compound & space group & case & theory & remark & result \\
\hline
HfTi2N3 (hafnium titanium nitride) & P2/m, No. 10 & C(N) defect (site 2 of 4), with 16.7% carbon & PBEsol & - & density of states within about 0.4 eV of the Fermi level 0.390 states/eV per atom \\
SnTe2 (tin ditelluride) & I4_1/amd, No. 141 & neutral Sn(Te) defect, supercell of 24 atoms & LDA & - & density of states within about 0.4 eV of the Fermi level 0.486 states/eV per atom \\
intermetallic VMoCo2Ni2 & C2, No. 5 & - & PBE & - & density of states within about 0.4 eV of the Fermi level 1.180 states/eV per atom \\
intermetallic AuSn2In2 & C222, No. 21 & As(In) defect (site 2 of 2), with 8.33% arsenic & vdW-DF-cx & - & density of states within about 0.4 eV of the Fermi level 0.425 states/eV per atom \\
intermetallic Au2CuIn & P4/mmm, No. 123 & with +1% equibiaxial strain applied parallel to (001) & PBE & - & density of states within about 0.4 eV of the Fermi level 0.300 states/eV per atom \\
NbSe2 (niobium diselenide) & - & ultrathin sheet, in-plane strain εxx = εyy = +0.5% & r²SCAN & - & density of states within about 0.4 eV of the Fermi level 0.691 states/eV per atom \\
ThCr2Si2-type BaPd2As2 & - & Y(Ba) defect, 1 out of 5 & PBEsol & - & density of states within about 0.4 eV of the Fermi level 0.425 states/eV per atom \\
TaWS4 & P-6m2 & Nb substituting for W, 1 in 4 & optB88-vdW & - & density of states within about 0.4 eV of the Fermi level 0.447 states/eV per atom \\
GaAlNAs & P3m1, No. 156 & neutral V(N) defect (next to 4 Al), supercell of 32 atoms & rev-vdW-DF2 & - & density of states within about 0.4 eV of the Fermi level 0.179 states/eV per atom \\
Hf2ZrCN & R3m, No. 160 & B(N) defect, 1 out of 7 & LAK & doubtful: the average over energy may be far from the value at the Fermi level itself, and can even change the other way & density of states within about 0.4 eV of the Fermi level 0.450 states/eV per atom \\
cubic Laves phase ZrMo2 & - & Hf(Zr) defect, with 12.5% hafnium & r²SCAN & - & density of states within about 0.4 eV of the Fermi level 0.556 states/eV per atom \\
NiH & Fm-3m & neutral H vacancy, 32-atom cell & PBE & - & density of states within about 0.4 eV of the Fermi level 0.543 states/eV per atom \\
TaSiC2 & P3m1, No. 156 & neutral V(Si) defect (site 1 of 2), supercell of 32 atoms & PBE & - & density of states within about 0.4 eV of the Fermi level 0.364 states/eV per atom \\
Ti2HfCN2 & P-3m1 & neutral Hf vacancy, 24-atom cell & r²SCAN & - & density of states within about 0.4 eV of the Fermi level 0.210 states/eV per atom \\
ordered W0.75Mo0.25B2 & P3m1, No. 156 & - & WC & doubtful: the average over energy may be far from the value at the Fermi level itself, and can even change the other way & density of states within about 0.4 eV of the Fermi level 0.273 states/eV per atom \\
ordered Hf0.25Ti0.75N & Pm-3m, No. 221 & neutral Ti(Hf) defect, supercell of 32 atoms & PBEsol & - & density of states within about 0.4 eV of the Fermi level 0.402 states/eV per atom \\
Si2CGe & P3m1, No. 156 & As(C) defect (site 2 of 2), 1 out of 8 & r²SCAN & - & density of states within about 0.4 eV of the Fermi level 0.109 states/eV per atom \\
LiSr4Mg & I422 & neutral Li vacancy, 24-atom cell & PBEsol & - & density of states within about 0.4 eV of the Fermi level 1.159 states/eV per atom \\
intermetallic InSn & Pm-3m, No. 221 & - & MS2 & doubtful & density of states within about 0.4 eV of the Fermi level 0.532 states/eV per atom; energy of mixing from In and Sn in the Im-3m structure 8.521 meV/atom \\
CaCuP (calcium copper phosphide) & P6_3/mmc, No. 194 & - & r²SCAN & doubtful & density of states within about 0.4 eV of the Fermi level 0.082 states/eV per atom \\
Ag6SiSb & Pmm2 & - & PBE+D3(BJ) & - & density of states within about 0.4 eV of the Fermi level 0.253 states/eV per atom \\
WHf3Se8 (tungsten hafnium selenide) & Pmm2, No. 25 & Bi(Se) defect (site 4 of 4), 1 out of 16 & vdW-DF-cx & - & density of states within about 0.4 eV of the Fermi level 0.519 states/eV per atom \\
MoN & P63/mmc & neutral O interstitial, 32-atom cell & LDA & - & density of states within about 0.4 eV of the Fermi level 0.363 states/eV per atom \\
TaNbN (tantalum niobium nitride) & P4/nmm, No. 129 & neutral N(i) defect, supercell of 24 atoms & PBE & - & density of states within about 0.4 eV of the Fermi level 0.484 states/eV per atom \\